Computed values

* Ge atom occupying an Ti site in amorphous TiSi, averaged over the different sites: RPBE on r2SCAN geometries (remark: not checked against measurements; a learned potential made the glass; only 2 sites gave a value; sites were chosen for an easy hop of the host's atom) migration barrier into a neighboring Ti vacancy 0.31 eV
* Y atom occupying an Ti site in amorphous Ti35Al15N50, averaged over the different sites: RPBE on r2SCAN geometries (remark: not checked against measurements; a learned potential made the glass; other atoms move most in some hops; some hops end in hardly any well; only 2 sites gave a value; sites were chosen for an easy hop of the host's atom) migration barrier into a neighboring Ti vacancy 0.40 eV